Calculated properties

We ran r2SCAN+rVV10 on the reaction BH3(g) → BH2* + H* (dissociative adsorption) at the two atoms of one dimer (bare Si and bare Si) on clean Si(001)-2x1, one Ga in the nearest non-bonded like site of the top layer (2.36 nm² cell) and found that its d(B-Si) of the new bond, product is 1.94 Å and its d(H-Si) of the new bond, product is 1.50 Å. We ran scalar-relativistic MP2 on an isolated pair of neutral Ag and Au atoms (lowest electronic state found, classical scattering by the repulsive part of the potential, by centre-of-mass energy) (remark: not checked against measurements) and found that its diffusion cross section at 100 eV is 5.60 Å² and its diffusion cross section at 300 eV is 3.67 Å². We ran r2SCAN on an O atom (bonded to 2 In and 2 Zn; to 1 In and 2 Zn without the defect; 1.82 Å from the defect) at an O vacancy holding two H (charge +2; as one H on metal and a hydroxyl; the missing O was bonded to 1 In, 1 Ga and 2 Zn; nearest metals Ga at 1.8 Å, Zn at 2.1 Å, In at 2.3 Å, Zn at 2.5 Å and Zn at 3.3 Å) in melt-quenched amorphous InGaZnO4 (quench rate 270 K/ps) (remark: not checked against measurements; a learned potential made the glass; without the cell's charged background, about 0.2 eV higher per unit of positive charge; with the core hole its sign may differ) and found that its initial-state O 1s core-level shift (CLS) from the mean O binding energy in the defect-free film is 0.38 eV and its change in the atom's initial-state O 1s binding energy on introducing the defect is 0.83 eV. When interstitial C near the interface of SiO2 on 4H-SiC(11-20) (0.8 Å into the amorphous SiO2 from interface 1, bonded to 1 C + 1 O at charge +2, bonded to 1 C + 1 O + 1 Si at charge 0) is calculated with HISS (remark: one site in one model; the same calculation in HSE06 missed its lab check), the effective electron correlation energy, U_eff, of the defect in charge state +1 is -1.37 eV. When CaC2-type YC2 is calculated with RPBE + Boltzmann transport (remark: the same calculation in r2SCAN missed its lab check), the electron mean free path in the a direction at 295 K, as the ρλ product over the electron-phonon resistivity is 5.84 nm, the c-axis electron mean free path at 295 K, ρλ/ρ_ph is 7.10 nm, the current-weighted average electronic mean free path in the a direction at 295 K is 6.35 nm and the c-axis electron mean free path at 295 K (current-weighted average) is 7.07 nm. We ran harmonic transition-state theory on optB88-vdW//rev-vdW-DF2 on the reaction Ni(Me-amd)* → Ni(CH3NC(CH2)NCH3)* + H* on Si-terminated NiSi2(111) (Me-amd: N,N'-dimethylacetamidinate) (remark: the same calculation in rev-vdW-DF2 missed its lab check on barriers) and found that its log10(k_1/s⁻¹), forward step, T = 200 °C is -2.1, its log10(k_1/s⁻¹), forward step, T = 300 °C is 0.3, its log10(k_1/s⁻¹), forward step, T = 400 °C is 2.0 and its base-10 logarithm of the per-site reverse rate constant in s⁻¹ at 300 °C and unit coverages is 8.0. When ZrO2:Mg (3.12 cat%) in the monoclinic P21/c phase with compensating V_O on 1.56% of sites (clamped to the polar phase's (001) plane at -2% biaxial strain, in its own lowest orientation, one quasi-random Zr31MgO63 cell) is calculated with r2SCAN+rVV10, the angle between the a and c axes of the monoclinic cell (β) is 97.9 deg, the volume per cation is 34.03 Å³ and the mean biaxial stress (tension positive) is -9.4 GPa. We ran r2SCAN on an O atom (bonded to 4 Zn; 3.39 Å from the defect) at interstitial H (charge +1; as a hydroxyl; nearest metals Zn at 2.4 Å, Zn at 2.6 Å, Zn at 2.6 Å, Zn at 2.6 Å and Zn at 2.7 Å) in amorphous Ga-Zn oxide (Ga:Zn = 1:5) (remark: such values missed their lab check; a learned potential made the glass) and found that its C_Q (e²qQ/h) of ¹⁷O is 3.78 MHz and its η (EFG) is 0.38. When a surface O atom (bonded to 3 Al; accepting an H bond from O; 2.9 Å below the adsorbate-free surface's top heavy atom) beside intact adsorbed GeCl4 on amorphous Al2O3 bearing 7.2 OH groups per square nanometer (coverage 0.90 per nm²) is calculated with r2SCAN on r2SCAN+rVV10 geometries (remark: one small patch, and a learned potential made the glass; the surface is metastable, as it has a lower form; a bond of the surface opens), the Bader effective charge of oxygen in the ground state is -1.63 e and the QTAIM charge of O in the presence of the core hole, including the hole's charge is -0.94 e. When CaCu5 (P6/mmm) ((10-11) top surface, current in that plane and perpendicular to [-12-10], single crystal with fully diffuse surfaces) is calculated with r2SCAN + a Boltzmann size-effect model (remark: not checked against measurements; its bulk resistivity comes from a calculation that missed its lab check), the resistivity of a 5 nm wide square wire at 295 K is 29.1 uOhm cm, the resistivity of a 10 nm wide square wire at 295 K is 17.2 uOhm cm and the resistivity of a 20 nm wide square wire at 295 K is 11.2 uOhm cm. When Vac_{O}-Sn_{Hf} in monoclinic HfO2 (on the O site with 3 Hf neighbours at a mean 2.08 Å, net spin 0 μB at charge 0 and 1 μB at charge -1) is calculated with r2SCAN (remark: the host also self-traps holes; such energies were too low in their lab check), the vertical PL energy, valence band hole captured by the defect at q = -1 is 3.05 eV. When the gas-phase dissociation GaBr3(SMe2) → GaBr2(SMe2) + Br is calculated with B2GP-PLYP-D3(BJ)//ωB97X-D3(BJ) (remark: not checked against measurements), the bond dissociation energy at 0 K is 3.80 eV.